With HSE06 on r²SCAN geometries, we obtain for an In atom (bonded to 5 O; to 6 O without the defect; 2.25 Å from the defect) at an O vacancy (charge +2; the missing O was bonded to 3 In and 1 Ga; nearest metals Ga at 2.1 Å, In at 2.3 Å, In at 2.4 Å, In at 2.5 Å and Zn at 3.1 Å) in InGaZnO4 in the amorphous state (remark: such values missed their lab check, which had only other elements; a learned potential made the glass; includes a lasting rearrangement of the glass) a ¹¹⁵In NQCC (C_Q) of -190 MHz.